r2SCAN+rVV10 gives C16H10F8I2O3S (P-1) a ΔE_f of -0.53 eV/atom.
r2SCAN meta-GGA predicts that Li2MgZnF6 (R3, No. 146) has a ΔE_f of -3.19 eV/atom.
r2SCAN meta-GGA predicts that TaCo2Cu (P4/mmm, No. 123) has a ΔE_f of -0.01 eV/atom.
r2SCAN+U gives Mg3CoO4 (Cmmm, No. 65) a ΔE_f of -2.59 eV/atom.
r2SCAN meta-GGA predicts that SrMg3Pd (P21/m) has a ΔE_f of -0.31 eV/atom.
r2SCAN meta-GGA predicts that Pd8CuSi2 (C2/m, No. 12) has a ΔE_f of -0.42 eV/atom.
r2SCAN meta-GGA gives La5YGa6 (Cmmm, No. 65) a ΔE_f of -0.62 eV/atom.
r2SCAN meta-GGA predicts that Ca3Rh2Pt2Ge4 (Immm, No. 71) has a ΔE_f of -0.93 eV/atom.
r2SCAN+rVV10 predicts that TlBiCl4 (C2/c, No. 15) has a ΔE_f of -1.20 eV/atom.
r2SCAN meta-GGA predicts that Zr6Pd2O (P21/c, No. 14) has a ΔE_f of -0.92 eV/atom.
r2SCAN meta-GGA predicts that TiPtSi (P-62m, No. 189) has a ΔE_f of -1.02 eV/atom.
r2SCAN+U gives K4Ac3PuO8 (R-3m, No. 166) a ΔE_f of -2.82 eV/atom.